DFT results

- Cu$_{2}$Al$_{3}$ [P$\bar{3}$m1, no. 164]: DFT (r2SCAN) shear modulus μ 65 GPa, Young's modulus 165 GPa
- FeB-type hafnium monosilicide: DFT (PBE) shear modulus μ 94.2 GPa, Young's modulus 234 GPa
- LaCoAl4 [Pmma]: DFT (PBE) shear modulus μ 62 GPa, Young's modulus 149 GPa
- Ti2GeH [I4/mcm]: DFT (r2SCAN) shear modulus μ 105 GPa, Young's modulus 255 GPa
- FeAsSe [P2$_{1}$/c, no. 14]: DFT (r2SCAN) shear modulus μ 111.9 GPa, Young's modulus 263 GPa
- MnPd$_{2}$Zn [I4/mmm, no. 139]: DFT (r2SCAN) shear modulus μ 62 GPa, Young's modulus 164 GPa
- PaAl2 [P63/mmc]: DFT (r2SCAN) shear modulus μ 69 GPa, Young's modulus 168 GPa
- La$_{3}$Cu$_{2}$Br$_{2}$ [P$\bar{3}$m1, no. 164]: DFT (r2SCAN) shear modulus μ 15 GPa, Young's modulus 40 GPa
- ordered FeGa$_{0.5}$Al$_{1.5}$ [P4mm, no. 99], nonmagnetic calculation: DFT (r2SCAN) shear modulus μ 122 GPa, Young's modulus 294 GPa
- Gd$_{2}$CI [P6$_{3}$/mmc, no. 194]: DFT (r2SCAN) shear modulus μ 45 GPa, Young's modulus 110 GPa
- Li$_{2}$NiO$_{3}$ [C2/m, no. 12]: r2SCAN+U shear modulus μ 92 GPa, Young's modulus 224 GPa
- LaZr$_{2}$S$_{4}$ [P2/m, no. 10]: DFT (r2SCAN) shear modulus μ 40 GPa, Young's modulus 104 GPa